First-principles data

[r²SCAN] Sr3W2O9 (space group C2/c), O 1s core level, reference: IrO2, in space group 136: core-level binding energy referenced to the VBM = 527.99 eV, core-level shift = -2.01 eV, initial-state CLS = -3.37 eV, screening correction to the initial-state core-level shift = 1.37 eV
[r²SCAN] ZrHfO4 (space group Cmmm, no. 65), O 1s core level, reference: IrO2, in space group 136: core-level binding energy referenced to the VBM = 528.05 eV, core-level shift = -1.95 eV, initial-state CLS = -3.56 eV, screening correction to the initial-state core-level shift = 1.62 eV